Calculated properties

Co16Si15P (Fm-3m)
functional: r²SCAN
formation energy: -0.29 eV per atom

Zr4GaSe8 (R-3m)
functional: r²SCAN
formation energy: -1.42 eV per atom

BeCu2SiTe4 (I-4)
functional: r2SCAN+rVV10
formation energy: -0.19 eV per atom

Hf5Al2C3 (R-3m)
functional: GGA-PBEsol
formation energy: -0.79 eV per atom

Mo4Ta3 (I4/mmm)
functional: r²SCAN
formation energy: -0.20 eV per atom

BiAl53N54 (R3), no spin
functional: r²SCAN
formation energy: -1.56 eV per atom

LiNbO3-type ZnGeO3 (R3c)
functional: r²SCAN
formation energy: -1.69 eV per atom

germanium arsenide (GeAs) (C2/m)
functional: HSE06+D3
formation energy: -0.04 eV per atom

Ti7InNi16O32 (P-43m)
functional: HSE
formation energy: -2.11 eV per atom

Cd3Sc (P6_3/mmc)
functional: r2SCAN+rVV10
formation energy: -0.26 eV per atom

Zr4CuS8 (F-43m)
functional: r²SCAN
formation energy: -1.67 eV per atom

barium metatantalate (BaTa2O6) (P-31m)
functional: r2SCAN+rVV10
formation energy: -3.30 eV per atom

BaNd2CoO5 (Immm)
functional: r²SCAN
formation energy: -2.94 eV per atom

BeTi2B3 (Pmm2)
functional: r²SCAN
formation energy: -0.86 eV per atom

Lu2CaTe4 (P2/m)
functional: r²SCAN
formation energy: -1.66 eV per atom

AgGePS (Pca21)
functional: r2SCAN+rVV10
formation energy: -0.16 eV per atom